First-principles data

Formula & Space group & System & Theory & Remark & Result \\
\hline
monoclinic ordered Si$_{2.5}$Ge$_{0.5}$Sb$_{4}$ & Pm & - & LDA & doubtful & average DOS within approximately ±0.4 eV of the Fermi level 0.289 states/eV per atom \\
orthorhombic PdSi & - & - & PBE & - & average DOS within approximately ±0.4 eV of the Fermi level 0.289 states/eV per atom \\
trigonal Al1 C1 Cr1 Ti1 & P3m1 & +3% strain applied along the [0001] axis & BLYP & - & average DOS within approximately ±0.4 eV of the Fermi level 0.655 states/eV per atom \\
Zn4TeO7 & F-43m & - & PBEsol & doubtful & average DOS within approximately ±0.4 eV of the Fermi level 0.048 states/eV per atom \\
trigonal C1 Hf5 N5 V1 & P3m1 & pressurized to 8 GPa & r2SCAN & - & average DOS within approximately ±0.4 eV of the Fermi level 0.370 states/eV per atom \\
rhombohedral B13 C2 & R$\bar{3}$m & (10$\bar{1}$0) plane strained biaxially by -0.75% & PBE & - & average DOS within approximately ±0.4 eV of the Fermi level 0.204 states/eV per atom; strain energy 1.597 meV/atom; mean in-plane stress (negative in compression) -3.990 GPa \\
rhombohedral Ag2 Fe1 Ni3 O8 & R$\bar{3}$m & - & LDA & - & average DOS within approximately ±0.4 eV of the Fermi level 0.528 states/eV per atom; degree of spin polarisation around E$_{F}$ -33.28 %; maximum spin magnetic moment on a single atom 1.040 μB \\
alpha-Ta$_{5}$Si$_{3}$ & I4/mcm & (001) plane strained biaxially by -1.6% & r2SCAN & - & average DOS within approximately ±0.4 eV of the Fermi level 0.352 states/eV per atom; strain energy 11.82 meV/atom; mean in-plane stress (negative in compression) -7.545 GPa \\
cubic Al12 Ta1 & Im$\bar{3}$ & - & PBEsol & - & average DOS within approximately ±0.4 eV of the Fermi level 0.466 states/eV per atom \\
Pb2CGe & P3m1 & - & vdW-DF & - & average DOS within approximately ±0.4 eV of the Fermi level 0.427 states/eV per atom \\
hexagonal Mo1 Nb3 S8 & P$\bar{6}$m2 & - & TPSS & doubtful & average DOS within approximately ±0.4 eV of the Fermi level 0.522 states/eV per atom \\
triclinic B4 Nb2 Sc1 V1 & P1 & P1 atomic arrangement with 50% mixed pairs & r²SCAN+rVV10 & - & average DOS within approximately ±0.4 eV of the Fermi level 0.390 states/eV per atom; relative energy vs. Amm2 ordering -20.03 meV/atom \\
monoclinic Mo2 Te8 Ti1 W1 & Cm & - & rev-vdW-DF2 & - & average DOS within approximately ±0.4 eV of the Fermi level 0.445 states/eV per atom \\
orthorhombic Nb1 Si8 Ti1 V2 & Pmm2 & (001) plane strained biaxially by +2% & LAK & - & average DOS within approximately ±0.4 eV of the Fermi level 0.469 states/eV per atom \\
WHf3O8 & P2/m & on the lattice of WRu3O8 & WC & - & average DOS within approximately ±0.4 eV of the Fermi level 0.386 states/eV per atom \\
rhombohedral Be3 Ti1 & R$\bar{3}$m & +0.8% strain applied along the [11$\bar{2}$0] axis & PBEsol & - & average DOS within approximately ±0.4 eV of the Fermi level 0.530 states/eV per atom; degree of spin polarisation around E$_{F}$ -8.54 %; maximum spin magnetic moment on a single atom 0.593 μB; strain energy 0.462 meV/atom; axial stress under uniaxial loading (tensile positive) 1.803 GPa \\